Relaxed structures from a DFT study of an S vacancy near the interface of amorphous Al2O3 on monolayer MoS2

They can include metastable forms and reference structures, such as a clean host or a free molecule. Learned potentials proposed many of the starting structures, and made any amorphous part.

A periodic cell (Al60H8Mo16O94S31, charge -2, net moment 2 μB), relaxed in r2SCAN+rVV10:
209
Lattice="12.6898 0 0 0 10.9897 0 0 0 19.6064" pbc="T T T"
S 3.686 7.224 1.434
S 3.678 1.727 1.525
S 6.852 1.746 1.543
S 2.071 4.469 1.498
S 5.269 4.467 1.492
S 11.605 4.499 1.547
S 6.865 7.241 1.507
S 0.473 7.253 1.478
S 10.002 7.252 1.55
S 2.084 9.986 1.504
S 5.288 9.991 1.485
S 8.437 9.995 1.548
S 0.473 1.749 1.621
S 10.015 1.754 1.566
S 8.431 4.496 1.555
S 11.561 9.995 1.569
Mo 2.098 6.343 2.973
Mo 5.243 6.32 2.994
Mo 3.696 9.032 2.978
Mo 2.101 0.812 3.089
Mo 5.259 0.812 3.079
Mo 8.423 0.83 3.11
Mo 11.591 0.823 3.132
Mo 0.508 3.602 3.116
Mo 3.677 3.576 3.062
Mo 6.835 3.578 3.097
Mo 10.021 3.595 3.113
Mo 8.42 6.329 3.1
Mo 11.611 6.342 3.08
Mo 0.493 9.059 3.069
Mo 6.842 9.065 3.078
Mo 10.005 9.077 3.122
S 3.682 1.738 4.621
S 11.619 4.54 4.641
S 2.146 4.585 4.611
S 5.21 4.552 4.619
S 0.588 7.238 4.614
S 6.754 7.236 4.632
S 2.14 9.884 4.582
S 5.215 9.911 4.615
S 0.522 1.744 4.67
S 6.82 1.742 4.662
S 10.012 1.76 4.665
S 8.416 4.5 4.664
S 10.018 7.24 4.662
S 8.405 9.983 4.666
S 11.62 9.969 4.666
H 2.027 10.699 6.556
H 8.32 6.998 6.762
H 8.84 1.558 6.926
H 3.164 2.301 7.287
O 11.359 3.481 7.313
O 2.21 2.63 7.371
O 2.215 10.92 7.487
O 11.642 6.521 7.735
O 8.51 6.896 7.71
O 10.524 9.12 7.725
O 12.272 0.636 7.828
O 9.317 1.53 7.761
O 4.709 2.059 7.803
O 0.713 8.876 7.893
Al 11.072 1.967 8.02
O 6.675 4.56 8.028
O 3.9 4.826 8.049
O 1.07 5.324 8.062
Al 1.253 1.335 8.244
Al 12.008 4.812 8.158
Al 10.223 7.505 8.191
Al 11.971 9.868 8.235
Al 0.725 7.115 8.286
O 2.72 7.58 8.312
Al 5.276 3.619 8.388
Al 2.271 4.102 8.386
O 4.551 9.918 8.415
Al 2.464 9.375 8.452
Al 7.129 6.087 8.604
O 5.627 7.157 8.569
Al 5.173 0.624 8.68
Al 3.974 6.442 8.736
O 6.834 1.089 9.149
O 0.466 2.746 9.255
Al 5.518 8.751 9.344
Al 8.58 1.426 9.408
O 2.273 1.11 9.694
O 10.659 1.928 9.778
O 11.572 4.723 9.892
O 10.101 7.16 9.902
O 0.213 7.277 10.011
O 12.016 9.933 10.041
O 2.691 3.816 10.079
O 5.286 3.432 10.2
O 2.128 9.653 10.233
O 9.305 10.983 10.179
O 7.578 6.195 10.322
O 6.867 9.347 10.25
O 4.832 0.577 10.488
O 3.736 6.177 10.502
Al 1.687 2.506 10.62
O 8.012 2.57 10.659
Al 11.805 3.061 10.657
Al 11.524 6.305 10.739
Al 11.059 0.26 10.787
Al 3.107 0.154 10.927
Al 6.202 1.936 10.857
O 4.624 8.596 10.855
Al 0.547 8.816 10.902
Al 4.026 4.476 11.101
Al 8.196 10.069 11.126
Al 8.941 7.109 11.319
O 12.476 1.185 11.389
Al 3.414 7.573 11.604
Al 5.6 9.95 11.741
O 0.563 3.311 11.823
Al 6.832 5.603 11.8
O 9.164 8.799 11.848
O 7.027 0.173 12.009
O 10.583 3.438 12.05
O 2.558 1.677 12.11
Al 8.842 3.118 12.079
O 10.223 6.153 12.095
O 1.753 7.926 12.12
O 5.305 4.984 12.331
O 12.564 5.709 12.275
O 12.053 8.432 12.348
O 3.881 10.356 12.395
O 10.559 10.81 12.519
O 5.835 2.289 12.631
O 2.897 4.368 12.608
O 7.701 4.307 12.682
O 7.748 6.785 12.751
Al 0.688 1.615 12.864
Al 1.028 4.459 13.104
Al 10.957 4.878 13.085
Al 0.471 7.172 13.144
Al 10.542 9.105 13.05
O 8.787 1.798 13.216
O 6.194 9.018 13.173
O 4.022 7.15 13.257
Al 7.054 1.246 13.626
Al 3.197 2.712 13.629
O 1.351 0.045 13.683
Al 10.296 1.061 13.713
Al 6.042 3.816 13.738
Al 3.095 10.805 13.839
Al 3.463 5.587 13.972
O 11.978 1.563 14.096
O 1.466 2.864 14.139
Al 8.124 5.698 14.099
O 1.606 5.878 14.136
Al 4.911 8.377 14.164
O 12.195 4.353 14.329
O 9.641 4.748 14.308
O 4.287 3.898 14.541
O 9.456 8.623 14.481
O 3.719 1.263 14.62
O 12.14 7.155 14.688
O 6.848 2.604 14.831
O 6.566 5.249 14.791
Al 7.491 9.14 14.764
O 6.946 10.896 14.809
O 3.654 9.489 14.898
O 11.678 9.763 14.912
Al 0.249 10.948 15.051
O 9.764 0.451 15.23
Al 12.581 2.824 15.4
O 6.032 8.259 15.502
Al 0.045 5.638 15.688
O 3.762 6.013 15.704
O 8.465 6.537 15.721
Al 10.101 7.141 15.794
Al 12.548 8.376 16.004
Al 10.044 9.817 16.036
Al 9.884 4.346 16.05
O 1.177 9.593 16.064
O 0.516 1.271 16.239
O 10.795 2.825 16.255
Al 4.085 1.403 16.37
Al 4.264 4.42 16.436
O 10.993 5.677 16.398
O 8.259 9.619 16.429
O 0.656 4.111 16.519
Al 2.886 9.527 16.487
Al 6.976 2.742 16.6
Al 7.05 5.483 16.577
Al 7.068 0.009 16.662
Al 9.839 1.401 16.708
O 0.987 6.968 16.66
O 3.3 2.918 16.773
O 8.302 4.115 16.779
O 10.904 8.353 16.778
O 5.729 1.295 16.87
O 5.849 4.081 17.025
Al 2.703 6.645 17.003
O 3.006 0.181 17.171
O 8.145 1.438 17.154
Al 5.579 8.079 17.198
O 3.65 8.16 17.31
O 10.575 10.987 17.483
Al 1.966 3.738 17.61
Al 1.367 0.767 17.679
O 6.301 6.632 17.655
O 5.967 9.774 17.71
O 2.952 5.145 17.871
H 11.343 10.82 18.067
H 5.601 10.134 18.532
O 0.354 10.672 18.532
O 1.506 2.323 18.574
H 0.592 10.246 19.361
H 1.048 2.302 19.45

A periodic cell (Al60H8Mo16O94S31, charge -4), relaxed in r2SCAN+rVV10:
209
Lattice="12.6898 0 0 0 10.9897 0 0 0 19.6064" pbc="T T T"
S 3.718 7.253 1.417
S 2.151 4.485 1.479
S 11.651 4.504 1.508
S 0.509 7.264 1.461
S 2.14 10.024 1.498
S 5.35 10.029 1.517
S 0.519 1.715 1.598
S 6.893 1.715 1.564
S 10.05 1.747 1.58
S 3.722 1.823 1.612
S 8.503 4.526 1.585
S 10.004 7.248 1.578
S 8.458 9.954 1.584
S 11.596 9.981 1.579
S 5.296 4.521 1.673
S 6.765 7.162 1.71
Mo 0.575 3.58 3.01
Mo 2.221 6.293 2.956
Mo 3.765 9.067 2.957
Mo 2.123 0.828 3.105
Mo 5.306 0.834 3.131
Mo 8.469 0.799 3.132
Mo 11.639 0.816 3.128
Mo 6.999 3.511 3.124
Mo 10.104 3.602 3.116
Mo 11.649 6.33 3.07
Mo 0.556 9.072 3.059
Mo 6.857 9.087 3.143
Mo 3.661 3.703 3.208
Mo 4.946 6.305 3.241
Mo 8.487 6.313 3.183
Mo 10.049 9.061 3.151
S 0.63 7.204 4.548
S 11.778 4.532 4.616
S 2.2 9.886 4.577
S 6.897 1.702 4.707
S 0.576 1.801 4.659
S 3.672 1.794 4.674
S 10.079 1.755 4.668
S 5.447 4.393 4.703
S 8.533 4.485 4.708
S 6.74 7.211 4.713
S 10.098 7.236 4.701
S 5.235 9.93 4.662
S 8.459 9.966 4.707
S 11.691 9.967 4.671
S 3.156 5.589 4.964
H 2.083 10.721 6.523
H 8.266 7.034 6.74
H 8.811 1.507 6.895
H 3.086 2.323 7.156
O 11.325 3.481 7.335
O 2.168 2.65 7.363
O 2.202 10.926 7.479
O 9.278 1.506 7.74
O 11.639 6.528 7.741
O 8.487 6.912 7.686
O 12.252 0.635 7.835
O 4.707 2.057 7.825
O 10.498 9.131 7.756
O 0.702 8.878 7.904
Al 11.027 1.947 7.97
O 6.685 4.547 8.07
O 3.908 4.82 8.077
Al 11.998 4.815 8.136
O 1.063 5.323 8.077
Al 1.236 1.336 8.225
Al 10.201 7.502 8.154
Al 11.96 9.87 8.217
Al 0.716 7.114 8.271
O 2.708 7.585 8.324
Al 5.275 3.614 8.381
Al 2.274 4.11 8.376
Al 2.45 9.381 8.433
O 4.531 9.916 8.426
Al 7.123 6.096 8.58
O 5.616 7.158 8.573
Al 5.162 0.619 8.67
Al 3.965 6.446 8.72
O 6.822 1.07 9.167
O 0.459 2.739 9.262
Al 5.503 8.749 9.342
Al 8.569 1.42 9.393
O 2.257 1.105 9.689
O 10.639 1.919 9.752
O 11.566 4.72 9.881
O 10.085 7.147 9.877
O 0.205 7.274 10.009
O 12.006 9.933 10.038
O 2.678 3.819 10.078
O 5.275 3.427 10.207
O 2.12 9.65 10.23
O 9.289 10.98 10.178
O 7.567 6.203 10.309
O 6.853 9.342 10.255
O 4.823 0.568 10.493
O 3.726 6.181 10.498
Al 1.679 2.506 10.609
Al 11.797 3.052 10.623
O 8.003 2.564 10.651
Al 11.511 6.301 10.712
Al 11.043 0.26 10.769
Al 6.189 1.934 10.845
Al 3.095 0.149 10.916
O 4.616 8.595 10.861
Al 0.535 8.816 10.887
Al 4.017 4.478 11.088
Al 8.183 10.065 11.122
Al 8.932 7.104 11.294
O 12.449 1.184 11.388
Al 3.401 7.573 11.597
Al 5.587 9.95 11.74
O 0.55 3.306 11.818
Al 6.823 5.598 11.781
O 9.156 8.792 11.833
O 7.021 0.162 12.02
O 10.574 3.435 12.031
O 2.547 1.679 12.106
Al 8.835 3.113 12.066
O 10.216 6.152 12.079
O 1.741 7.924 12.117
O 5.296 4.985 12.324
O 12.553 5.706 12.268
O 12.043 8.435 12.345
O 3.866 10.357 12.395
O 10.54 10.809 12.511
O 5.829 2.284 12.625
O 2.885 4.372 12.602
O 7.694 4.304 12.666
O 7.74 6.78 12.734
Al 0.67 1.619 12.854
Al 10.526 9.104 13.039
Al 1.016 4.457 13.096
Al 10.951 4.874 13.068
Al 0.455 7.171 13.136
O 8.78 1.8 13.211
O 6.178 9.014 13.178
O 4.008 7.152 13.255
Al 7.046 1.245 13.623
Al 3.183 2.714 13.625
O 1.336 0.049 13.671
Al 10.287 1.059 13.708
Al 6.026 3.816 13.731
Al 3.08 10.811 13.837
Al 3.451 5.587 13.97
O 11.965 1.567 14.09
O 1.454 2.864 14.133
Al 8.116 5.694 14.081
O 1.592 5.876 14.129
Al 4.893 8.378 14.171
O 12.184 4.349 14.323
O 9.633 4.743 14.293
O 4.271 3.9 14.535
O 9.44 8.629 14.468
O 3.702 1.268 14.619
O 12.126 7.152 14.681
O 6.838 2.607 14.821
O 6.557 5.251 14.771
Al 7.473 9.147 14.767
O 6.932 10.9 14.811
O 3.642 9.497 14.896
O 11.662 9.765 14.905
Al 0.243 10.94 15.046
O 9.749 0.455 15.225
Al 12.578 2.818 15.405
O 6.01 8.283 15.514
Al 0.037 5.63 15.685
O 3.75 6.023 15.694
O 8.456 6.535 15.7
Al 10.091 7.137 15.783
Al 9.871 4.341 16.039
Al 12.537 8.37 16.002
O 1.173 9.573 16.019
Al 10.034 9.818 16.029
O 0.506 1.259 16.233
O 10.782 2.822 16.249
Al 4.058 1.407 16.379
O 10.98 5.672 16.383
O 8.249 9.621 16.422
O 0.653 4.107 16.519
Al 4.229 4.429 16.457
Al 2.87 9.532 16.489
Al 6.955 2.737 16.592
Al 7.032 5.476 16.56
Al 7.048 0.005 16.676
Al 9.826 1.399 16.712
O 0.974 6.963 16.651
O 3.275 2.919 16.78
O 8.285 4.112 16.754
O 10.889 8.35 16.763
O 5.711 1.294 16.852
O 5.83 4.079 16.999
Al 2.692 6.652 17.004
O 8.128 1.437 17.143
O 2.977 0.184 17.157
Al 5.567 8.088 17.219
O 3.638 8.165 17.299
O 10.57 10.981 17.466
O 6.283 6.625 17.623
Al 1.338 0.759 17.7
Al 1.946 3.733 17.653
O 5.963 9.775 17.741
O 2.953 5.142 17.842
H 11.325 10.801 18.066
O 0.349 10.584 18.471
O 1.45 2.311 18.572
H 5.707 10.076 18.632
H 0.502 10.259 19.367
H 1.066 2.253 19.504

A periodic cell (Al60H8Mo16O94S31, charge -3, net moment 1 μB), relaxed in r2SCAN+rVV10:
209
Lattice="12.6898 0 0 0 10.9897 0 0 0 19.6064" pbc="T T T"
S 4.263 1.076 1.497
S 2.675 3.911 1.474
S 5.841 3.894 1.516
S 12.156 3.935 1.513
S 4.241 6.638 1.517
S 1.028 6.69 1.497
S 10.548 6.683 1.544
S 1.091 1.115 1.589
S 7.418 1.149 1.581
S 10.596 1.169 1.591
S 9.001 3.903 1.56
S 7.396 6.65 1.559
S 2.654 9.357 1.552
S 5.819 9.379 1.565
S 8.989 9.418 1.575
S 12.16 9.406 1.604
Mo 4.22 2.9 2.979
Mo 1.11 3.045 3.034
Mo 2.58 5.736 2.995
Mo 2.705 0.196 3.101
Mo 5.815 0.219 3.122
Mo 9.004 0.249 3.142
Mo 12.177 0.252 3.143
Mo 7.404 2.995 3.108
Mo 10.603 3.015 3.118
Mo 5.798 5.71 3.094
Mo 8.987 5.741 3.109
Mo 12.159 5.779 3.079
Mo 4.233 8.44 3.109
Mo 1.06 8.463 3.12
Mo 7.404 8.482 3.121
Mo 10.562 8.493 3.132
S 1.139 1.235 4.633
S 5.705 3.865 4.613
S 12.283 3.952 4.62
S 4.156 6.544 4.627
S 4.202 1.194 4.659
S 7.399 1.172 4.681
S 10.607 1.196 4.691
S 8.995 3.918 4.675
S 1.08 6.58 4.663
S 7.381 6.635 4.655
S 10.569 6.652 4.661
S 2.659 9.359 4.669
S 5.804 9.37 4.685
S 8.98 9.401 4.691
S 12.173 9.396 4.692
H 1.931 10.951 6.534
H 8.219 6.987 6.747
H 8.643 1.586 6.897
H 2.996 2.469 7.236
O 11.156 3.659 7.337
O 2.053 2.797 7.356
O 2.074 0.091 7.486
O 9.141 1.654 7.723
O 8.392 7.018 7.712
O 10.385 9.28 7.739
O 12.125 0.799 7.823
O 4.555 2.218 7.82
O 11.509 6.684 7.768
O 0.575 9.028 7.911
Al 10.887 2.111 7.963
O 6.534 4.716 8.053
O 3.757 4.977 8.051
O 0.924 5.474 8.085
Al 1.101 1.5 8.232
Al 11.858 4.967 8.166
Al 10.082 7.664 8.199
Al 11.837 10.029 8.226
Al 0.584 7.265 8.295
O 2.577 7.731 8.322
Al 5.131 3.775 8.387
Al 2.127 4.255 8.385
Al 2.321 9.527 8.431
O 4.402 10.071 8.414
Al 6.995 6.245 8.606
O 5.489 7.312 8.575
Al 5.021 0.777 8.673
Al 3.835 6.595 8.725
O 6.68 1.239 9.154
O 0.32 2.915 9.25
Al 5.367 8.905 9.345
Al 8.432 1.585 9.389
O 2.106 1.268 9.696
O 10.49 2.084 9.74
O 11.416 4.882 9.902
O 9.952 7.334 9.915
O 0.068 7.433 10.024
O 11.871 10.1 10.04
O 2.545 3.972 10.081
O 9.144 0.149 10.175
O 5.136 3.592 10.206
O 1.984 9.808 10.225
O 7.429 6.363 10.329
O 6.713 9.504 10.259
O 4.675 0.727 10.488
O 3.59 6.335 10.499
Al 1.531 2.671 10.616
O 7.858 2.725 10.649
Al 11.642 3.209 10.636
Al 11.37 6.465 10.74
Al 10.894 0.418 10.771
Al 2.948 0.309 10.92
Al 6.048 2.093 10.851
O 4.47 8.755 10.86
Al 0.396 8.978 10.897
Al 3.873 4.635 11.101
Al 8.039 10.231 11.131
Al 8.787 7.276 11.326
O 12.292 1.364 11.38
Al 3.255 7.73 11.598
Al 5.439 10.114 11.739
O 0.402 3.474 11.819
Al 6.672 5.767 11.799
O 9.007 8.964 11.861
O 6.867 0.335 12.012
O 10.419 3.59 12.043
O 2.395 1.84 12.112
Al 8.678 3.28 12.07
O 10.062 6.31 12.098
O 1.597 8.088 12.123
O 5.145 5.147 12.335
O 12.402 5.871 12.277
O 11.897 8.601 12.35
O 3.718 10.52 12.4
O 10.395 10.979 12.511
O 5.671 2.45 12.627
O 2.733 4.534 12.61
O 7.538 4.468 12.676
O 7.585 6.948 12.755
Al 0.514 1.785 12.856
Al 0.862 4.622 13.102
Al 10.79 5.032 13.082
Al 0.307 7.336 13.144
Al 10.391 9.28 13.068
O 8.616 1.966 13.212
O 6.026 9.181 13.177
O 3.855 7.312 13.26
Al 6.885 1.413 13.625
Al 3.023 2.876 13.633
O 1.175 0.212 13.669
Al 10.126 1.229 13.704
Al 5.869 3.979 13.739
Al 2.919 10.974 13.838
Al 3.293 5.751 13.98
O 11.807 1.728 14.093
O 1.293 3.027 14.138
Al 7.956 5.855 14.098
O 1.437 6.041 14.136
Al 4.732 8.55 14.164
O 12.025 4.513 14.328
O 9.472 4.904 14.307
O 4.111 4.059 14.548
O 9.279 8.789 14.483
O 3.531 1.429 14.634
O 11.965 7.315 14.684
O 6.761 0.073 14.804
O 6.676 2.77 14.829
O 6.395 5.412 14.786
Al 7.307 9.306 14.76
O 3.481 9.664 14.905
O 11.494 9.927 14.888
Al 0.076 0.117 15.041
O 9.58 0.614 15.214
Al 12.409 2.981 15.406
O 5.849 8.428 15.504
Al 12.557 5.796 15.69
O 3.581 6.175 15.712
O 8.293 6.696 15.718
Al 9.926 7.303 15.789
Al 12.371 8.535 16.001
O 1.004 9.74 16.015
Al 9.856 9.98 16.028
Al 9.705 4.507 16.053
O 0.337 1.422 16.243
O 10.614 2.984 16.249
Al 3.88 1.563 16.392
O 10.816 5.839 16.394
O 8.071 9.786 16.423
O 0.482 4.269 16.518
Al 4.068 4.583 16.458
Al 2.698 9.695 16.493
Al 6.788 2.908 16.599
Al 6.869 5.647 16.575
Al 6.877 0.177 16.656
Al 9.653 1.562 16.699
O 0.803 7.129 16.66
O 3.109 3.081 16.8
O 8.12 4.278 16.774
O 10.726 8.52 16.767
O 5.536 1.463 16.863
O 5.664 4.25 17.018
Al 2.516 6.809 17.01
O 7.957 1.601 17.14
O 2.792 0.345 17.189
Al 5.393 8.246 17.201
O 3.465 8.324 17.308
O 10.38 0.153 17.468
Al 1.77 3.896 17.644
O 6.125 6.802 17.646
Al 1.136 0.91 17.722
O 5.77 9.949 17.7
O 2.76 5.309 17.873
H 11.175 10.969 18.017
O 0.141 10.707 18.444
H 5.422 10.309 18.527
O 1.213 2.488 18.578
H 0.158 10.393 19.358
H 1.158 2.457 19.556

A periodic cell (Al60H8Mo16O94S31, charge -2), relaxed in r2SCAN+rVV10:
209
Lattice="12.6898 0 0 0 10.9897 0 0 0 19.6064" pbc="T T T"
S 2.123 4.37 1.446
S 3.731 1.564 1.465
S 5.33 4.365 1.483
S 11.634 4.379 1.515
S 3.681 7.081 1.509
S 6.862 7.12 1.549
S 0.508 7.154 1.471
S 10.006 7.16 1.536
S 2.12 9.847 1.539
S 5.292 9.84 1.542
S 6.891 1.618 1.552
S 10.056 1.644 1.581
S 0.515 1.691 1.627
S 8.473 4.376 1.553
S 8.452 9.882 1.57
S 11.603 9.898 1.58
Mo 3.706 3.408 2.931
Mo 1.989 6.149 3.006
Mo 2.157 0.712 3.07
Mo 5.284 0.694 3.085
Mo 8.463 0.718 3.125
Mo 11.637 0.734 3.134
Mo 6.873 3.458 3.092
Mo 10.067 3.489 3.118
Mo 0.57 3.637 3.084
Mo 5.27 6.162 3.074
Mo 8.448 6.211 3.104
Mo 11.621 6.238 3.052
Mo 0.513 8.942 3.088
Mo 3.694 8.907 3.077
Mo 6.866 8.946 3.117
Mo 10.035 8.971 3.127
S 0.604 1.747 4.626
S 3.679 1.689 4.603
S 5.179 4.329 4.6
S 3.607 7.003 4.593
S 0.521 7.058 4.644
S 10.045 7.127 4.649
S 2.117 9.848 4.605
S 6.854 1.632 4.662
S 10.066 1.66 4.674
S 8.454 4.385 4.671
S 11.701 4.474 4.652
S 6.835 7.098 4.656
S 5.256 9.848 4.657
S 8.446 9.873 4.687
S 11.652 9.874 4.679
H 2.021 10.728 6.562
H 8.329 6.969 6.766
H 8.821 1.577 6.932
H 3.146 2.331 7.271
O 11.341 3.503 7.321
O 2.196 2.661 7.366
O 2.206 10.945 7.493
O 11.631 6.543 7.746
O 8.507 6.905 7.719
O 10.511 9.14 7.732
O 12.262 0.658 7.829
O 9.302 1.548 7.764
O 4.699 2.081 7.805
O 0.703 8.897 7.893
Al 11.056 1.985 8.019
O 6.663 4.583 8.032
O 3.889 4.848 8.051
O 1.06 5.346 8.06
Al 1.243 1.363 8.243
Al 11.996 4.833 8.161
Al 10.213 7.527 8.202
Al 11.961 9.89 8.236
Al 0.714 7.136 8.291
O 2.707 7.603 8.324
Al 5.264 3.642 8.39
Al 2.26 4.125 8.391
O 4.542 9.942 8.415
Al 2.451 9.398 8.457
Al 7.119 6.108 8.612
O 5.619 7.18 8.57
Al 5.161 0.648 8.683
Al 3.965 6.465 8.736
O 6.822 1.112 9.154
O 0.458 2.772 9.256
Al 5.508 8.774 9.345
Al 8.569 1.447 9.413
O 2.264 1.135 9.693
O 10.649 1.949 9.779
O 11.563 4.745 9.897
O 10.091 7.184 9.913
O 0.203 7.298 10.016
O 12.005 9.953 10.043
O 2.681 3.84 10.084
O 9.294 0.015 10.183
O 5.275 3.453 10.203
O 2.115 9.678 10.236
O 7.567 6.219 10.33
O 6.857 9.369 10.253
O 4.821 0.597 10.492
O 3.73 6.198 10.504
Al 1.677 2.529 10.622
O 8.002 2.593 10.663
Al 11.794 3.083 10.658
Al 11.514 6.326 10.745
Al 11.049 0.282 10.788
Al 3.095 0.178 10.929
Al 6.192 1.957 10.86
O 4.612 8.62 10.855
Al 0.536 8.838 10.906
Al 4.018 4.497 11.104
Al 8.185 10.09 11.131
Al 8.931 7.132 11.328
O 12.468 1.206 11.389
Al 3.404 7.595 11.603
Al 5.588 9.975 11.74
O 0.553 3.332 11.826
Al 6.822 5.625 11.807
O 9.153 8.822 11.856
O 7.016 0.197 12.011
O 2.548 1.699 12.112
Al 8.833 3.139 12.083
O 10.574 3.457 12.053
O 10.213 6.173 12.102
O 1.744 7.946 12.122
O 5.295 5.005 12.338
O 12.554 5.728 12.279
O 12.044 8.453 12.352
O 3.87 10.379 12.397
O 10.551 10.833 12.521
O 5.824 2.311 12.634
O 2.888 4.388 12.612
O 7.692 4.328 12.688
O 7.737 6.806 12.759
Al 0.677 1.636 12.865
Al 1.02 4.479 13.108
Al 10.949 4.897 13.09
Al 0.462 7.191 13.147
Al 10.534 9.128 13.057
O 8.777 1.82 13.22
O 6.184 9.041 13.172
O 4.012 7.17 13.256
Al 7.043 1.267 13.628
Al 3.187 2.732 13.631
O 1.341 0.065 13.682
Al 10.286 1.083 13.716
Al 6.031 3.836 13.744
Al 3.084 10.825 13.841
Al 3.456 5.608 13.973
O 11.969 1.583 14.099
O 1.457 2.883 14.142
Al 8.116 5.716 14.104
O 1.598 5.899 14.138
Al 4.902 8.398 14.161
O 12.187 4.372 14.335
O 9.633 4.766 14.314
O 4.276 3.917 14.546
O 9.444 8.646 14.485
O 3.708 1.282 14.623
O 12.127 7.171 14.692
O 6.836 2.624 14.835
O 6.557 5.268 14.796
Al 7.481 9.16 14.763
O 6.936 10.916 14.809
O 3.644 9.508 14.899
O 11.666 9.779 14.909
Al 0.237 10.966 15.048
O 9.754 0.469 15.232
Al 12.575 2.841 15.406
O 6.023 8.276 15.499
Al 0.035 5.654 15.694
O 3.756 6.036 15.703
O 8.458 6.555 15.726
Al 10.094 7.157 15.797
Al 12.538 8.394 16.004
Al 10.031 9.834 16.037
Al 9.874 4.363 16.057
O 1.167 9.609 16.056
O 0.506 1.284 16.241
O 10.786 2.843 16.26
Al 4.072 1.424 16.374
Al 4.249 4.44 16.442
O 10.984 5.694 16.405
O 8.246 9.639 16.433
O 0.65 4.128 16.526
Al 2.874 9.544 16.486
Al 6.965 2.763 16.604
Al 7.04 5.503 16.581
Al 7.058 0.031 16.661
Al 9.83 1.419 16.712
O 0.977 6.987 16.662
O 3.288 2.936 16.783
O 8.291 4.134 16.784
O 10.894 8.373 16.779
O 5.718 1.314 16.874
O 5.837 4.103 17.028
Al 2.693 6.664 16.999
O 2.998 0.196 17.171
O 8.135 1.457 17.156
Al 5.568 8.099 17.194
O 3.64 8.18 17.312
O 10.566 0.014 17.485
Al 1.955 3.755 17.627
Al 1.357 0.778 17.682
O 6.294 6.655 17.658
O 5.954 9.796 17.707
O 2.947 5.165 17.867
H 11.334 10.834 18.066
H 5.543 10.175 18.495
O 0.361 10.657 18.525
O 1.486 2.332 18.575
H 0.556 10.271 19.382
H 1.053 2.295 19.466
